DFT results

[Co(O₂)(H₂O)₅]⁺ in aqueous solution (octahedral, quintet, ligand bound by 1 O; ligand, in any protonation state: peroxide) was studied in B3LYP-D4/C-PCM with 12 explicit outer waters (remark: a ligand is largely a radical, so the oxidation state is only formal), where its mean bond length from Co to the ligand's O equals 2.106 Å, its mean bond length from Co to water equals 2.133 Å, its number of hydrogen bonds donated to the outer waters equals 8 and its number of hydrogen bonds accepted from the outer waters equals 2.
Within ωB97M-V/SMD//B3LYP-D4 with 12 explicit outer waters, [SiO(C₂H₃NO₂)(OH)₂]2− in water (tetrahedral, singlet, ligand bound by 1 O on N; ligand, in any protonation state: acetohydroxamate) is found to have a total intrinsic atomic orbital charge on the outer waters of -0.63 e.
Within rev-vdW-DF2, an ordered monolayer of the alcohol C10H5F17O (R-OH → RO* + H*, R = 1H,1H,2H,2H-perfluorodecyl, H* on a surface anion) on bare monoclinic WO3(001) (1.84 molecules per nm², 1 per cell) (remark: protons moved, so the layer isn't quite the equation's product) is found to have a number of gauche bonds in the tails of 0 per cell, a mean number of bonds to the surface of 1 per molecule and a bond length from the molecule's O to the surface's W of 2.31 Å.
An O atom (bonded to 2 In and 2 Zn; 2.62 Å from the defect) at an O vacancy holding one H (charge -1; as H on metal; the missing O was bonded to 3 In and 1 Zn; nearest metals In at 1.9 Å, In at 2.2 Å, In at 2.2 Å, In at 2.4 Å and Zn at 2.9 Å) in non-crystalline In–Ga–Zn oxide with [In]:[Ga]:[Zn] = 4:2:3 was studied in r2SCAN (remark: not checked against measurements; a learned potential made the glass; it may ionize in a larger cell; metals trap two of the electrons, and in HSE06 such forms are almost never as stable as charge +1; without the cell's charged background, about 0.2 eV higher per unit of positive charge; with the core hole its sign may differ), where its initial-state O 1s binding-energy shift (relative to its element's mean in the defect-free film) equals 0.07 eV and its initial-state O 1s binding-energy shift (relative to the same atom without the defect) equals -0.19 eV.
An In atom (bonded to 5 O; 2.70 Å from the defect) at interstitial H (charge -1; as a hydroxyl; nearest metals Ga at 2.3 Å, In at 2.7 Å, Ga at 2.9 Å, In at 2.9 Å and Ga at 2.9 Å) in amorphous In-Ga-Zn oxide (In:Ga:Zn = 2:2:1) was studied in r2SCAN (remark: such values missed their lab check, which had only other elements; a learned potential made the glass; metals trap two of the electrons, and in HSE06 such forms are almost never as stable as charge +1), where its quadrupole coupling C_Q of ¹¹⁵In equals -297 MHz and its field-gradient asymmetry η equals 0.76.
Ta on Si's site in diamond cubic Si (Fd-3m) (charge -1, spin 1, about Td symmetry, nucleus: Si with 4 Si at 2.36 Å, 8.05 Å from the atom with the most spin, mean of 24 alike) was studied in PBEsol on HSE06 geometries (remark: the isotropic part lacks core polarization), where its isotropic ²⁹Si hyperfine coupling a equals -1.22 MHz and its axial ²⁹Si hyperfine coupling b (A∥ = a + 2b) equals -0.07 MHz.
the reaction cyclo[C(CH3)(SiCl2)CHCHCHCH]* → (MeCp)* + SiCl2* on Si-terminated PtSi(011) (axes b < a < c) was studied in r2SCAN+rVV10//rev-vdW-DF2 (remark: not checked against measurements), where its reaction energy (each species adsorbed separately) equals 0.50 eV.
Within r2SCAN+rVV10, AlN (wurtzite), Be content 12.5% and Ti content 12.5% of cation sites (unstressed, disorder represented by a single Al₃₆Be₆Ti₆N₄₈ quasirandom cell) is found to have an effective coordination number of N of 4.0 and a mean bond length of N of 1.882 Å.
an adlayer of Cp on Ni/Si-terminated NiSi(010) (axes b < a < c) (1.73 nm² cell) was studied in rev-vdW-DF2 (remark: not checked against measurements; at best metastable in rev-vdW-DF2), where its mean formation energy per adsorbate (4.6 per nm², against CH4(g) and H2(g)) equals 5.43 eV.
Within PBEsol ΔSCF on r2SCAN+rVV10 geometries, a C atom (in CH3Zn; bonded to 3 H and Zn) of reacted ZnMe2 (split into CH3Zn (on Ir) and CH3 (on Ir)) on bare Ir(111) slab (coverage = 0.98/nm2) (remark: its lab check passed, but had no case like this; other products may be lower; a charge-transfer final state, so the main line may lie higher) is found to have a core-level C 1s binding energy (from the Fermi level, calibrated to one measured line) of 282.74 eV.
the aqueous equilibrium [FeCl3(H2O)3] + Cl⁻ ⇌ [FeCl4]⁻ + 3 H2O was studied in ωB97M-V/SMD//B3LYP-D4 with 12 explicit outer waters (remark: this method missed its lab check; the method's mean absolute error on like measurements is 1.8 log units), where its log10 of the binding constant at 25 °C equals -7.4 and its standard Gibbs energy of reaction at 25 °C equals 42.3 kJ/mol.
Within r2SCAN+SOC + Boltzmann transport with a constant mean free path, TaIr (Pmma) (r2SCAN structure, axes b < c < a) (remark: the same calculation in r2SCAN missed its lab check) is found to have an apparent carrier density from the size of the mean Hall coefficient at 295 K of 101 ×10²² cm⁻³ and a Hall mobility at 295 K per nm of mean free path of 0.0651 cm²/(V s).
An O atom (neighbours In at 2.12 Å (which has 5 O), In at 2.19 Å (5 O), In at 2.27 Å (5 O), In at 2.45 Å (6 O); 3.26 Å from the defect) at an O vacancy (charge +1; the missing O was bonded to 4 In; nearest metals In at 2.1 Å, In at 2.2 Å, In at 2.3 Å, In at 2.7 Å and Ga at 3.6 Å) in amorphous In-Ga oxide (In:Ga = 2:1) was studied in LAK on r2SCAN geometries (remark: a learned potential made the glass; this form is never the stable one in HSE06), where its net s spin on the atom (in its PAW sphere) equals 0.007 electrons and its net p spin on the atom (in its PAW sphere) equals 0.073 electrons.
Within r2SCAN on r2SCAN+rVV10 geometries, the reaction Al-O + NH3 → Al-NH2 + H-O of one molecule with one Al-O bond in amorphous HfAl₂O₅ network (at one 1.83 Å bond picked for a low transition state and for a low product, with the attacked Al bonded to 4 O, and the leaving O to 2 Al and 1 Hf at angles of 109° and 132° to the bond) (remark: barely checked against measurements; a learned potential made the glass; other bonds change too; probably about 0.2 eV too low, to judge by coupled cluster on molecules; the search is unsure in glasses with a metal; includes the molecule's move from another atom, where it may react more easily) is found to have an activation barrier (from the molecule's lowest state beside the bond) of 0.88 eV.
thermal Ru ALD (precursor: Ru(DMPD)2, reactant gas: NH₃, substrate: Ru(0001)) (doses: 10 Pa for 2 s then 100 Pa for 10 s, with 5 s purges, dmpd: 2,4-dimethylpentadienyl) was studied in a mean-field microkinetic model on r2SCAN+rVV10//rev-vdW-DF2 (worse than guessing on published processes) (remark: this model missed its lab check; the model has no sink for the precursor's carbon, so any that stays limits growth; self-limited growth, with solid C favoured; the cycles swing, perhaps falsely, and their mean is taken), where its net Ru growth per cycle (400 °C) equals 0.18 atoms/nm².
Within RPBE-D3//r2SCAN+rVV10, CO₂(ads) on surface-fluorinated monoclinic-phase HfO₂(1̄11) with 18.3 F per 100 Å² (undissociated, 0.76 molecules/nm²) (remark: not checked against measurements; the surface is metastable, as it has a lower form) is found to have an adsorption energy (negative if bound) of -0.02 eV.